First-principles data

Crystal & Symmetry & Case & expt. & Functional & Remark & Result \\
\hline
amorphous In-Ga oxide (In:Ga = 1:1) & - & In atom (bonded to 5 O; 2.66 Å from the defect) at interstitial H (charge +1; as a hydroxyl; nearest metals In at 2.6 Å, In at 2.7 Å, Ga at 2.8 Å, In at 2.8 Å and Ga at 2.9 Å) & - & HSE06 on r²SCAN geometries & such values missed their lab check, which had only other elements; a learned potential made the glass & quadrupole coupling C_Q of ¹¹⁵In 278 MHz \\
2H-WSe2 & P6_3/mmc & Pb_W center & - & DD-RSH-CAM & a charge may not be stable & highest stable charge 1 e \\
gaseous PH2(NHMe) & - & - & - & PBE0-D3(BJ) & - & dipole moment 1.58 D; HOMO energy -7.04 eV; calculated HOMO-LUMO gap 6.73 eV; zero-point energy 189.9 kJ/mol; standard entropy at 298 K 293 J/(mol K); harmonic wavenumber of the strongest infrared band 2290 cm-1 \\
alpha-Al2O3 & R-3c & In on Al's site, neutral, 1e20 defects/cm³, averaged over directions & - & PBEsol (partly with r²SCAN force constants) + T-matrix and Boltzmann transport & the same calculation in r2SCAN missed its lab check & lattice thermal conductivity at 300 K (with only the defect's mass change) 28.3 W/(m K); lattice thermal conductivity at 300 K (with only the defect's force-constant change) 33.3 W/(m K) \\
removal of one iodine atom from an isolated POI molecule to leave PO & - & - & - & B2GP-PLYP-D3(BJ)//ωB97X-D3(BJ) & not checked against measurements & bond dissociation energy at 0 K 2.29 eV \\
reaction TiCpCl3* → TiCpCl2* + Cl* on Al-terminated Al3Ti(110) & - & - & - & r²SCAN+rVV10//rev-vdW-DF2 & this method puts whole depositions too far uphill; may include the slab's own magnetism & reaction energy (each species adsorbed separately) -0.87 eV \\
gas-phase dissociation SiH2(tBu) → SiH2 + tBu & - & - & - & PBE0-D3(BJ)//ωB97X-D3(BJ) & not checked against measurements & bond dissociation energy at 0 K 2.42 eV \\
GaN & - & Ga_N center, charge +2, spin 1, about C3v symmetry, nucleus: N with 4 Ga at 1.89 to 2.00 Å, 3.15 Å from the atom with the most spin, mean of 3 alike & - & hybrid DFT (HSE06) & - & isotropic ¹⁴N hyperfine coupling a 1.27 MHz; axial ¹⁴N hyperfine coupling b (A∥ = a + 2b) 0.26 MHz; quadrupole coupling eQVzz/h of ¹⁴N -0.68 MHz; field-gradient asymmetry η 0.88; net spin on the atom (in its Voronoi cell) 0.012 electrons; net s spin on the atom (in its PAW sphere) 0.001 electrons \\
an isolated pair of neutral Mg and Ag atoms & - & lowest electronic state found, spin-unrestricted & - & scalar-relativistic r²SCAN & - & expectation value of S² (1.8 Å apart) 0.77; expectation value of S² (2 Å apart) 0.77; expectation value of S² (2.2 Å apart) 0.77; expectation value of S² (2.4 Å apart) 0.77 \\
SiHF2/t-MoSi2(112) (Si-terminated) & - & - & - & optB88-vdW//rev-vdW-DF2 & the same calculation in rev-vdW-DF2 missed its lab check; some starts fell apart, so it may be short-lived & formation energy (against HF(g), SiH4(g) and H2(g)) -3.37 eV \\
Ge:B (Fd-3m, [B] = 2.0×10²⁰ cm⁻³, 0.463% of Ge sites) & - & periodically doped with neutral impurities, r2SCAN cell parameters from before doping, excluding SOC, CB edge read at the L point & - & DFT (r2SCAN) & not checked against measurements & dopant scattering potential for holes (rms matrix element times cell volume, between states 0.37 Å⁻¹ apart and 0.16 eV from the band edge) 43 eV Å³ \\
Pb & Fm-3m & (2 2 3) surface, vicinal to (111), no surface reconstruction & Pb (Fm-3m): work function 4.18 eV & r²SCAN+rVV10 on rescaled PBEsol geometries & not checked against measurements & work function 3.87 eV \\